Simulation summary

SiOCH, modeled as methylated amorphous SiO2 with 2.8 Si-CH3 and 1.4 OH per nm², reaction [C2H3O2]* + Ru(EtCp)2 → EtCp* + [C2H3O2]Ru(EtCp) (Ru(EtCp)2 = bis(ethylcyclopentadienyl)ruthenium) at a full inhibitor layer of acetic acid (bound by AcOH + OH* → C2H3O2* + H2O; 0.7 per nm²), 1.45 nm² cell, gas at 10 Pa / transition-state theory on HSE06-D3(BJ)//r²SCAN+rVV10 (remark: not checked against measurements; a higher saddle may lie on the way; from a constrained structure, not a true saddle; one patch of a glass that a learned potential made; the slab may have a lower form; with estimated vibrations) / log10 of the net rate per site in s⁻¹ at 150 °C, ignoring competing reactions: -31.2 / log10 of the net rate per site in s⁻¹ at 250 °C, ignoring competing reactions: -25.5 / log10 of the net rate per site in s⁻¹ at 350 °C, ignoring competing reactions: -21.6
amorphous Si3N4 with 4.3 NH2 and 4.3 NH per nm², reaction N-H* + Ru(tmm)(CO)3 → N-Ru(CO)3(tmm·H)* (Ru(tmm)(CO)3 = tricarbonyl(trimethylenemethane)ruthenium), 1.16 nm² cell, gas at 10 Pa / transition-state theory on rev-vdW-DF2//r²SCAN+rVV10 (remark: this method missed its lab check on sticking probabilities; its edge-sharing tetrahedra may be unusually reactive; one patch of a glass that a learned potential made; the adsorbed and transition states count from slightly different forms of the surface; the product can fall back, so it assumes a further step that takes 1 s; the reference surface relaxed to a lower form; the saddle may be that of another motion; the slab has a lower form; with estimated vibrations) / log10 of the net rate per site in s⁻¹ at 150 °C, ignoring competing reactions: -10.9 / log10 of the net rate per site in s⁻¹ at 250 °C, ignoring competing reactions: -11.4 / log10 of the net rate per site in s⁻¹ at 350 °C, ignoring competing reactions: -11.8 / log10 of the net rate per site in s⁻¹ at 450 °C, ignoring competing reactions: -12.0
bare Ru(0001) surface, reaction [C5H6O2]H* + MoO2Cl2 → [C5H6O2]MoOCl2(OH)* at a full inhibitor layer of acetylacetone (enol) (bound by Hacac → C5H7O2* + ½ H2; 2.5 per nm²), 1.57 nm² cell, gas at 10 Pa / transition-state theory on optB88-vdW//r²SCAN+rVV10 (remark: not checked against measurements; the product can fall back, so it assumes a further step that takes 1 s; with estimated vibrations) / log10 of the net rate per site in s⁻¹ at 250 °C, ignoring competing reactions: 4.2 / log10 of the net rate per site in s⁻¹ at 400 °C, ignoring competing reactions: 1.6 / log10 of the net rate per site in s⁻¹ at 550 °C, ignoring competing reactions: -1.1